Relaxed structures from a DFT study of Si on Sb's site at the Ga core of the 90° Shockley partial in GaSb (F-43m)

They can include metastable forms and reference structures, such as a clean host or a free molecule. Learned potentials proposed many of the starting structures, and made any amorphous part.

The defect in the dipole's cell (Ga288Sb287Si, charge -1), relaxed in r2SCAN:
576
Lattice="21.2393 -21.3152 0.0118 23.7565 21.3152 -0.032 0 0 17.3492" pbc="T T T"
Sb 22.13 -18.208 0.012
Ga 24.615 -17.329 0.01
Sb 24.506 -14.666 0.007
Sb 16.979 -14.637 0.01
Ga 19.492 -13.752 0.013
Ga 26.982 -13.738 0.001
Sb 11.883 -11.091 0.021
Sb 19.45 -11.089 0.01
Sb 26.925 -11.093 -0.001
Ga 21.962 -10.211 0.006
Sb 29.427 -7.57 -0.005
Sb 21.987 -7.55 0.007
Ga 24.496 -6.661 0.003
Ga 31.917 -6.707 0.016
Ga 9.304 -6.608 0.017
Ga 16.986 -6.643 0.001
Sb 31.965 -4.054 0.015
Sb 24.611 -3.999 0.002
Sb 9.214 -3.948 0.019
Ga 4.15 -3.088 0.018
Ga 19.654 -3.108 0
Ga 27.121 -3.099 -0.006
Sb 20.007 -0.46 0.001
Ga 1.237 0.449 0.035
Sb 22.849 3.104 -0.003
Sb 38.353 3.064 0.005
Sb 15.507 3.232 -0.005
Ga 25.373 4.012 -0.004
Ga 40.852 4.018 -0.01
Ga 17.983 4.052 0
Sb 33.098 6.608 0.023
Sb 18.061 6.685 0.004
Sb 25.497 6.669 -0.002
Ga 35.63 7.529 -0.005
Ga 20.544 7.563 -0.003
Ga 28.019 7.553 0.002
Sb 13.116 10.163 -0.018
Sb 20.572 10.21 0.001
Sb 28.062 10.216 -0.001
Ga 15.597 11.035 0.025
Ga 23.057 11.111 -0.008
Ga 30.579 11.107 0.012
Sb 23.023 13.766 -0.01
Sb 30.556 13.776 -0.004
Ga 18.049 14.57 -0.015
Ga 25.515 14.663 -0.012
Sb 25.412 17.319 -0.019
Ga 20.401 18.182 -0.016
Sb 3.78 -0.437 0.097
Ga 8.572 0.688 0.07
Ga 33.073 3.914 0.07
Sb 15.579 13.674 0.067
Ga 34.464 -3.263 0.188
Ga 14.93 0.674 0.342
Sb 34.984 -0.683 0.694
Ga 12.634 0.672 1.324
Sb 37.622 -0.655 1.92
Ga 7.146 3.971 1.934
Sb 13.223 -3.848 1.999
Sb 11.85 3.163 1.992
Sb 28.202 -14.687 2.137
Sb 30.625 -11.112 2.143
Ga 13.174 -6.536 2.093
Ga 15.853 -3.042 2.142
Sb 31.102 -0.497 2.122
Ga 26.277 0.461 2.093
Ga 42.516 0.472 2.14
Ga 14.261 4.141 2.122
Ga 9.408 7.574 2.082
Ga 24.121 18.197 2.147
Sb 18.394 -18.192 2.179
Ga 20.889 -17.297 2.18
Sb 20.762 -14.644 2.176
Ga 15.662 -13.793 2.18
Ga 23.26 -13.766 2.167
Sb 15.654 -11.104 2.171
Sb 23.208 -11.108 2.17
Ga 33.121 -10.297 2.157
Ga 10.624 -10.154 2.194
Ga 18.181 -10.208 2.18
Ga 25.699 -10.215 2.169
Sb 33.112 -7.669 2.164
Sb 25.718 -7.56 2.169
Sb 10.635 -7.457 2.18
Sb 18.214 -7.535 2.187
Ga 20.744 -6.66 2.178
Ga 28.21 -6.678 2.161
Sb 5.465 -3.952 2.193
Sb 20.866 -3.996 2.183
Sb 28.302 -4.02 2.163
Ga 38.002 -3.271 2.168
Ga 30.796 -3.157 2.187
Ga 23.393 -3.096 2.168
Ga 7.97 -2.981 2.217
Sb 16.405 -0.427 2.241
Sb 23.727 -0.445 2.151
Ga 18.896 0.445 2.201
Ga 5.101 0.469 2.247
Sb 4.655 3.114 2.153
Sb 19.141 3.101 2.171
Sb 26.633 3.108 2.152
Ga 36.937 3.862 2.168
Ga 21.637 4 2.169
Ga 29.204 3.971 2.16
Sb 29.294 6.646 2.162
Sb 36.887 6.572 2.156
Sb 21.759 6.656 2.166
Sb 14.345 6.751 2.166
Ga 31.84 7.511 2.206
Ga 16.838 7.555 2.173
Ga 24.256 7.564 2.166
Sb 16.85 10.188 2.188
Sb 24.303 10.224 2.165
Sb 31.869 10.207 2.178
Ga 19.325 11.085 2.17
Ga 26.808 11.123 2.165
Sb 19.288 13.732 2.169
Sb 26.79 13.786 2.16
Ga 21.762 14.637 2.16
Ga 29.298 14.698 2.166
Sb 21.653 17.289 2.15
Sb 23.777 20.855 2.158
Ga 35.585 -6.82 2.275
Sb 34.288 3.011 2.292
Sb 35.559 -4.188 2.375
Sb 7.699 -0.32 2.37
Ga 33.548 0.445 2.61
Sb 12.659 -0.369 3.861
Ga 12.079 -2.962 4.226
Sb 41.229 -0.463 4.245
Ga 29.87 0.449 4.242
Ga 38.655 0.452 4.202
Ga 10.665 4.084 4.209
Sb 10.65 6.719 4.24
Sb 22.152 -18.202 4.342
Ga 24.638 -17.312 4.327
Sb 16.976 -14.651 4.343
Sb 24.493 -14.663 4.339
Ga 19.492 -13.764 4.342
Ga 26.981 -13.799 4.312
Sb 19.452 -11.102 4.342
Sb 26.915 -11.146 4.328
Ga 29.39 -10.263 4.316
Ga 14.397 -10.154 4.329
Ga 21.964 -10.222 4.338
Sb 21.992 -7.561 4.339
Sb 29.381 -7.628 4.329
Sb 14.411 -7.46 4.302
Ga 31.88 -6.855 4.332
Ga 24.495 -6.664 4.335
Sb 31.88 -4.236 4.33
Sb 24.61 -4.006 4.331
Ga 4.118 -3.108 4.348
Ga 19.62 -3.086 4.348
Ga 27.113 -3.109 4.328
Sb 3.764 -0.452 4.344
Sb 27.382 -0.453 4.303
Ga 1.256 0.46 4.326
Sb 15.421 3.1 4.268
Sb 22.864 3.104 4.333
Sb 38.322 3.097 4.32
Sb 8.188 3.233 4.271
Ga 17.908 3.98 4.332
Ga 25.389 4.008 4.324
Ga 40.849 4.004 4.307
Sb 18.03 6.635 4.34
Sb 25.513 6.673 4.328
Ga 20.517 7.53 4.333
Ga 35.631 7.512 4.336
Ga 13.117 7.589 4.332
Ga 28.036 7.566 4.326
Sb 13.115 10.214 4.339
Sb 20.557 10.183 4.333
Sb 28.088 10.24 4.327
Ga 23.042 11.094 4.334
Ga 30.611 11.153 4.337
Sb 23.011 13.75 4.33
Sb 30.622 13.842 4.327
Ga 18.051 14.594 4.347
Ga 25.501 14.647 4.326
Sb 25.389 17.301 4.318
Ga 20.409 18.2 4.314
Sb 11.883 -11.102 4.355
Ga 16.96 -6.606 4.353
Ga 9.389 -6.482 4.355
Sb 39.216 -4.072 4.362
Sb 17.046 -3.933 4.362
Sb 9.411 -3.771 4.35
Sb 19.986 -0.439 4.421
Ga 15.142 0.43 4.389
Ga 22.536 0.453 4.359
Sb 30.433 3.066 4.357
Sb 33.092 6.597 4.406
Ga 15.614 11.026 4.365
Sb 15.601 13.654 4.406
Ga 34.289 -3.291 4.541
Ga 33.056 3.901 4.467
Ga 8.774 0.675 4.67
Sb 33.801 -0.695 5.065
Ga 11.053 0.65 5.684
Sb 31.15 -0.67 6.262
Sb 37.665 -0.503 6.434
Ga 42.496 0.456 6.419
Sb 11.81 3.136 6.368
Ga 9.432 7.56 6.432
Sb 18.372 -18.203 6.511
Ga 20.876 -17.311 6.51
Sb 20.749 -14.654 6.515
Sb 28.192 -14.626 6.515
Ga 23.249 -13.776 6.51
Ga 15.711 -13.741 6.511
Sb 15.678 -11.07 6.494
Sb 23.197 -11.119 6.511
Sb 30.631 -11.115 6.484
Ga 33.115 -10.259 6.519
Ga 10.624 -10.159 6.522
Ga 18.202 -10.198 6.508
Ga 25.69 -10.236 6.495
Sb 25.701 -7.583 6.504
Sb 33.107 -7.631 6.53
Sb 10.634 -7.462 6.521
Sb 18.233 -7.535 6.503
Ga 20.758 -6.66 6.506
Ga 28.192 -6.717 6.5
Ga 13.171 -6.546 6.493
Sb 28.253 -4.072 6.503
Sb 5.431 -3.996 6.508
Sb 20.88 -4.001 6.501
Sb 13.215 -3.856 6.481
Ga 30.742 -3.273 6.479
Ga 37.961 -3.169 6.51
Ga 23.407 -3.104 6.503
Ga 7.926 -3.038 6.503
Sb 23.751 -0.454 6.516
Ga 26.258 0.478 6.494
Sb 4.604 3.113 6.505
Sb 19.116 3.091 6.505
Sb 26.614 3.122 6.504
Ga 14.293 3.997 6.458
Ga 21.627 3.986 6.497
Ga 29.165 4.008 6.496
Ga 37.044 3.991 6.527
Ga 7.057 4.053 6.495
Sb 14.324 6.648 6.481
Sb 21.752 6.647 6.501
Sb 29.279 6.673 6.505
Sb 36.954 6.66 6.503
Ga 16.809 7.519 6.509
Ga 24.255 7.547 6.497
Ga 31.817 7.55 6.541
Sb 16.839 10.162 6.532
Sb 24.299 10.208 6.499
Sb 31.86 10.231 6.515
Ga 19.321 11.056 6.502
Ga 26.804 11.101 6.497
Sb 19.297 13.702 6.5
Sb 26.776 13.762 6.492
Ga 21.761 14.644 6.496
Ga 29.281 14.661 6.491
Sb 21.657 17.302 6.488
Ga 24.129 18.209 6.486
Sb 23.804 20.871 6.461
Ga 35.593 -6.807 6.58
Sb 35.566 -4.175 6.648
Ga 15.809 -3.003 6.554
Sb 7.34 -0.426 6.607
Ga 18.669 0.449 6.581
Ga 4.858 0.452 6.554
Sb 34.522 3.064 6.637
Sb 16.066 -0.344 6.736
Ga 35.237 0.49 6.945
Sb 11.07 -0.408 8.198
Ga 30.135 0.451 8.544
Sb 14.446 -7.512 8.64
Ga 11.711 -2.997 8.553
Sb 27.55 -0.458 8.596
Sb 41.387 -0.465 8.626
Ga 38.904 0.436 8.555
Sb 30.471 3.094 8.636
Ga 10.685 4.079 8.559
Sb 10.645 6.707 8.607
Ga 13.128 7.547 8.647
Sb 22.129 -18.207 8.687
Ga 24.609 -17.315 8.685
Sb 24.496 -14.658 8.682
Sb 16.981 -14.637 8.685
Ga 19.495 -13.753 8.688
Ga 26.966 -13.732 8.675
Sb 11.882 -11.09 8.696
Sb 19.451 -11.09 8.684
Sb 26.925 -11.089 8.673
Ga 14.409 -10.189 8.668
Ga 21.963 -10.212 8.681
Ga 29.416 -10.22 8.653
Sb 21.988 -7.551 8.682
Sb 29.427 -7.572 8.67
Ga 24.498 -6.667 8.677
Ga 31.917 -6.707 8.691
Ga 9.304 -6.611 8.692
Ga 16.986 -6.644 8.675
Sb 31.964 -4.055 8.69
Sb 39.207 -4.101 8.655
Sb 17.104 -3.983 8.669
Sb 24.612 -4.002 8.677
Sb 9.212 -3.948 8.693
Ga 4.15 -3.098 8.692
Ga 19.655 -3.108 8.675
Ga 27.121 -3.1 8.669
Sb 20.007 -0.46 8.675
Ga 1.233 0.449 8.709
Ga 22.52 0.455 8.658
Sb 8.265 3.106 8.657
Sb 22.847 3.103 8.672
Sb 38.357 3.065 8.68
Sb 15.509 3.232 8.672
Ga 33.073 3.914 8.744
Ga 25.372 4.012 8.671
Ga 40.858 4.018 8.664
Ga 17.986 4.052 8.675
Sb 33.098 6.608 8.698
Sb 18.061 6.685 8.679
Sb 25.496 6.669 8.673
Ga 35.63 7.529 8.669
Ga 20.544 7.563 8.672
Ga 28.019 7.551 8.677
Sb 13.122 10.176 8.657
Sb 20.571 10.21 8.676
Sb 28.062 10.215 8.673
Ga 15.604 11.041 8.699
Ga 23.057 11.109 8.667
Ga 30.579 11.104 8.687
Sb 15.581 13.679 8.741
Sb 23.022 13.765 8.665
Sb 30.556 13.773 8.67
Ga 18.052 14.573 8.66
Ga 25.514 14.66 8.663
Sb 25.41 17.317 8.656
Ga 20.402 18.184 8.658
Sb 3.775 -0.444 8.772
Ga 8.598 0.43 8.753
Ga 34.464 -3.263 8.862
Ga 14.941 0.673 9.015
Sb 34.983 -0.683 9.368
Ga 12.652 0.662 10.014
Sb 37.622 -0.654 10.594
Sb 13.227 -3.854 10.68
Sb 11.869 3.15 10.703
Sb 28.193 -14.633 10.832
Sb 15.654 -11.104 10.847
Sb 23.208 -11.107 10.847
Sb 30.626 -11.109 10.821
Ga 33.124 -10.295 10.835
Sb 33.112 -7.667 10.84
Sb 25.719 -7.564 10.846
Ga 28.211 -6.68 10.837
Ga 13.175 -6.541 10.77
Sb 28.302 -4.022 10.837
Ga 38.002 -3.27 10.843
Ga 23.393 -3.097 10.841
Ga 15.857 -3.043 10.817
Sb 31.102 -0.498 10.796
Sb 23.727 -0.446 10.825
Ga 26.276 0.46 10.767
Ga 42.515 0.472 10.815
Sb 4.602 3.1 10.848
Sb 19.138 3.101 10.849
Sb 26.633 3.108 10.826
Ga 36.938 3.862 10.841
Ga 7.044 4.043 10.816
Ga 21.635 3.999 10.845
Ga 29.204 3.971 10.835
Ga 14.279 4.14 10.808
Sb 29.294 6.646 10.837
Sb 36.888 6.572 10.831
Sb 21.758 6.655 10.842
Sb 14.345 6.751 10.845
Ga 9.42 7.577 10.777
Ga 16.839 7.555 10.849
Ga 24.256 7.563 10.841
Sb 24.302 10.223 10.84
Ga 19.326 11.085 10.845
Ga 26.806 11.12 10.84
Sb 19.289 13.732 10.844
Sb 26.787 13.782 10.836
Ga 21.762 14.637 10.835
Ga 29.296 14.69 10.842
Sb 21.653 17.289 10.825
Ga 24.122 18.197 10.823
Sb 23.776 20.855 10.835
Sb 18.399 -18.191 10.855
Ga 20.895 -17.296 10.862
Sb 20.762 -14.644 10.853
Ga 15.663 -13.793 10.855
Ga 23.259 -13.764 10.852
Ga 10.624 -10.153 10.869
Ga 18.182 -10.209 10.855
Ga 25.702 -10.22 10.852
Sb 10.634 -7.455 10.857
Sb 18.214 -7.535 10.862
Ga 20.744 -6.661 10.852
Sb 5.457 -3.962 10.871
Sb 20.865 -3.996 10.858
Ga 30.796 -3.158 10.862
Ga 7.965 -3.01 10.907
Sb 16.408 -0.429 10.919
Ga 18.899 0.445 10.877
Ga 5.087 0.458 10.925
Ga 31.84 7.511 10.88
Sb 16.851 10.188 10.863
Sb 31.868 10.206 10.854
Ga 35.585 -6.819 10.951
Sb 34.288 3.011 10.966
Sb 35.559 -4.187 11.05
Sb 7.678 -0.35 11.095
Ga 33.548 0.445 11.285
Sb 12.659 -0.371 12.549
Ga 12.078 -2.964 12.902
Sb 41.228 -0.463 12.92
Ga 29.87 0.449 12.917
Ga 38.654 0.452 12.877
Ga 10.66 4.087 12.909
Sb 10.648 6.721 12.934
Sb 22.15 -18.201 13.031
Ga 24.636 -17.313 13.048
Sb 16.976 -14.651 13.017
Sb 24.493 -14.664 13.021
Ga 19.491 -13.764 13.02
Ga 26.981 -13.799 13.035
Sb 11.883 -11.102 13.029
Sb 19.452 -11.102 13.017
Sb 26.914 -11.146 13.017
Ga 29.39 -10.263 12.998
Ga 14.397 -10.153 13.005
Ga 21.964 -10.222 13.016
Sb 21.992 -7.561 13.014
Sb 29.381 -7.629 13.005
Sb 14.41 -7.458 12.98
Ga 31.88 -6.855 13.009
Ga 24.495 -6.663 13.011
Ga 16.96 -6.605 13.028
Ga 9.389 -6.482 13.036
Sb 31.88 -4.236 13.005
Sb 39.216 -4.072 13.037
Sb 24.61 -4.005 13.005
Sb 17.046 -3.933 13.039
Sb 9.41 -3.772 13.042
Ga 4.117 -3.108 13.027
Ga 19.62 -3.085 13.023
Ga 27.113 -3.109 13.002
Sb 3.761 -0.453 13.029
Sb 27.382 -0.453 12.978
Ga 1.254 0.46 13.004
Ga 22.537 0.452 13.033
Sb 15.418 3.098 12.959
Sb 22.864 3.104 13.008
Sb 30.433 3.066 13.032
Sb 38.322 3.097 12.994
Sb 8.187 3.238 13.046
Ga 17.905 3.979 13.012
Ga 25.39 4.008 12.998
Ga 40.849 4.004 12.982
Sb 18.028 6.634 13.017
Sb 25.513 6.673 13.002
Ga 20.516 7.529 13.009
Ga 35.631 7.513 13.01
Ga 13.117 7.589 13.012
Ga 28.036 7.567 13.001
Sb 13.114 10.214 13.016
Sb 20.557 10.182 13.008
Sb 28.088 10.24 13.002
Ga 15.613 11.025 13.041
Ga 23.041 11.093 13.009
Ga 30.611 11.153 13.012
Sb 23.01 13.75 13.005
Sb 30.622 13.842 13.004
Ga 18.05 14.594 13.022
Ga 25.5 14.646 13.001
Sb 25.388 17.301 12.994
Ga 20.409 18.2 12.989
Sb 19.987 -0.439 13.098
Ga 15.145 0.426 13.066
Ga 33.056 3.901 13.141
Sb 33.092 6.597 13.081
Sb 15.601 13.654 13.082
Ga 34.289 -3.291 13.216
Ga 8.787 0.674 13.371
Sb 33.801 -0.695 13.74
Ga 11.069 0.658 14.382
Sb 31.15 -0.67 14.936
Sb 37.665 -0.503 15.109
Ga 42.496 0.455 15.095
Sb 11.777 3.148 15.083
Ga 14.266 3.992 15.143
Ga 9.418 7.556 15.131
Sb 23.803 20.87 15.139
Sb 18.366 -18.204 15.188
Ga 20.868 -17.312 15.193
Sb 20.749 -14.654 15.192
Sb 28.2 -14.682 15.21
Ga 23.25 -13.778 15.195
Ga 15.709 -13.741 15.185
Sb 15.678 -11.07 15.169
Sb 23.196 -11.12 15.188
Sb 30.629 -11.119 15.163
Ga 33.112 -10.262 15.197
Ga 10.625 -10.159 15.198
Ga 18.202 -10.197 15.183
Ga 25.688 -10.231 15.178
Sb 25.7 -7.579 15.181
Sb 33.107 -7.634 15.205
Sb 10.635 -7.463 15.198
Sb 18.233 -7.534 15.178
Ga 20.758 -6.659 15.18
Ga 28.191 -6.715 15.176
Ga 13.169 -6.538 15.171
Sb 28.253 -4.07 15.178
Sb 5.436 -3.985 15.186
Sb 20.879 -4.001 15.176
Sb 13.21 -3.846 15.164
Ga 30.742 -3.272 15.154
Ga 37.96 -3.17 15.185
Ga 23.406 -3.102 15.177
Ga 7.927 -3.009 15.196
Ga 15.807 -3.001 15.23
Sb 23.751 -0.453 15.19
Ga 4.869 0.463 15.23
Ga 26.258 0.478 15.168
Sb 4.652 3.123 15.198
Sb 19.118 3.091 15.182
Sb 26.614 3.123 15.178
Ga 21.628 3.986 15.172
Ga 29.165 4.009 15.171
Ga 37.043 3.991 15.201
Sb 14.321 6.644 15.159
Sb 21.753 6.648 15.176
Sb 29.279 6.673 15.18
Sb 36.953 6.66 15.177
Ga 16.804 7.517 15.185
Ga 24.255 7.549 15.171
Ga 31.817 7.551 15.216
Sb 16.837 10.16 15.207
Sb 24.3 10.209 15.173
Sb 31.86 10.232 15.19
Ga 19.319 11.054 15.178
Ga 26.805 11.104 15.172
Sb 19.296 13.701 15.175
Sb 26.779 13.766 15.167
Ga 21.76 14.643 15.171
Ga 29.284 14.671 15.166
Sb 21.656 17.302 15.163
Ga 24.128 18.209 15.162
Ga 35.592 -6.808 15.255
Sb 35.565 -4.176 15.323
Sb 7.353 -0.397 15.326
Ga 18.669 0.449 15.256
Sb 34.521 3.064 15.311
Sb 16.066 -0.343 15.415
Ga 7.157 3.979 15.376
Ga 35.237 0.49 15.62
Sb 11.007 -0.383 16.894
Ga 11.698 -2.964 17.229
Ga 38.903 0.436 17.229
Ga 30.135 0.451 17.218
Ga 10.493 4.021 17.245
Ga 14.408 -10.188 17.343
Ga 29.413 -10.218 17.329
Sb 14.445 -7.51 17.314
Sb 39.205 -4.103 17.329
Sb 17.103 -3.982 17.344
Sb 27.55 -0.456 17.27
Sb 41.386 -0.467 17.301
Ga 22.52 0.456 17.333
Si 8.291 3.125 17.332
Sb 30.471 3.094 17.311
Sb 10.636 6.664 17.284
Ga 13.108 7.53 17.322
